crystal	system	functional	length of the new Hf-S bond in the product [Å]
α-cristobalite SiO2(101) with 4.9 single silanols per nm²	reaction O-HfBr3* + H2S → O-HfBr2(SH)* + HBr (co-reactant's ligand exchange; following O-H* + HfBr4 → O-HfBr3* + HBr; the grafted Hf is bonded to one O and one OH of the surface), 1.63 nm² cell	r2SCAN+rVV10	2.46